* NaAgGaBO4 (space group I-4): TASK calculated bandgap 2.73 eV
* CdHg2Zn2Se5(11-20) surface (space group R3m, rhombohedral), 6.3 Å slab: HSE06 conduction band minimum below the vacuum level 4.03 eV
* antiperovskite Sc3InN (space group Pm-3m, cubic), Zn incorporated on the In sublattice (Zn_In), substituted fraction x = 1/7: PBEsol mean density of states in a window of roughly ±0.4 eV centred on EF 0.433 states/eV per atom
* CaIn2 (space group P63/mmc, hexagonal): PBEsol atomic volume 26.2 Å³/atom
* Sc2PdAu (space group P4/mmm, tetragonal), neutral Sc-on-Au antisite (Sc_Au), periodic cell with 32 atoms: HISS mean density of states in a window of roughly ±0.4 eV centred on EF 0.483 states/eV per atom
* Cs2PoBr6 (space group Fm-3m, cubic): HISS calculated maximum gap around the Fermi energy 3.586 eV, calculated ε(lowest unoccupied) − ε(highest occupied) 3.586 eV
* Sr4SSe3 (space group P2/c, monoclinic): PBEsol atomic volume 28.9 Å³/atom
* Nowotny–Juza LiZnAs, neutral native As interstitial (As_i), periodic cell with 48 atoms: r²SCAN total spin magnetic moment of the cell 1 Bohr magnetons, maximum spin magnetic moment on a single atom 0.184 Bohr magnetons
* Ta17VN9 (space group Cm, monoclinic): BEEF-vdW mean density of states in a window of roughly ±0.4 eV centred on EF 0.400 states/eV per atom
* RbZnP(11-20) surface (space group P-6m2, hexagonal), 12.2 Å slab: r2SCAN+D3(BJ) E_vac − E_VBM 3.62 eV
* LiSnBr3 (space group Cmc21, orthorhombic), freestanding sheet, 2-layer: rev-vdW-DF2 harmonic average of the effective mass of holes over crystal directions 1.256 m_0
* ZrInSn(001) surface (space group Cmcm, orthorhombic), 8.3 Å slab: HSEsol (remark: doubtful: it includes the strain energy of another functional's geometry) surface energy 1.37 J/m2
* Ta3CSe3 (space group R-3, rhombohedral), freestanding sheet, thickness 1 layer: rVV10 work function Φ 4.84 eV
* RuSeTe (space group P21/c), (001) surface, 12.3 Å film: HSE06 E_vac − E_VBM 5.22 eV
* Ti3Mo2Cu (space group P4/mmm, tetragonal), neutral vacant Ti site (Va_Ti) (next to 8 Mo and 6 Ti), periodic cell with 24 atoms: PBEsol mean density of states in a window of roughly ±0.4 eV centred on EF 1.154 states/eV per atom
* MnCo2(010) surface (space group Cmcm, orthorhombic), 19.0 Å slab: MEAM (force field) surface energy 1.73 J/m2
* Hf5S6Se2Te2 (space group Cm, monoclinic), vanadium incorporated on the Hf sublattice (next to 4 S, 1 Se and 1 Te), substituted fraction x = 1/10: MACE-MPA-0+D3(BJ) (machine-learned potential) substitution energy E_sub 2.51 eV
* Pb4SnSeTe4(110) surface (space group I4mm, tetragonal), 6.4 Å slab: HSE06 calculated minimum direct band gap 1.241 eV
* Rb3AuSn4(001) surface (space group Pmmn, orthorhombic), 13.1 Å slab: PBEsol (remark: doubtful: the gap is so narrow that the bands may be crossed or inverted) calculated minimum direct band gap 0.352 eV
* Ta2Te8ICl (space group P1, triclinic): rev-vdW-DF2 atomic volume 30.8 Å³/atom
* InGa2Al2P5(100) surface (space group I-4m2, tetragonal), 5.9 Å slab: LDA conduction band minimum below the vacuum level 5.28 eV
* WMn2Ga(110) surface (space group Fm-3m, cubic), 8.3 Å slab: PBEsol surface energy 2.60 J/m2
* TaCo2 (space group Fd-3m, cubic), Li incorporated on the Ta sublattice (Li_Ta), substituted fraction x = 1/8: PBEsol+DMFT largest long-lived d-shell local moment in the paramagnetic state 0.252 Bohr magnetons, instantaneous d-shell moment (maximum over sites) 1.477 Bohr magnetons
* Ta2PtAl3 (space group P63/mmc): PBEsol atomic volume 15.3 Å³/atom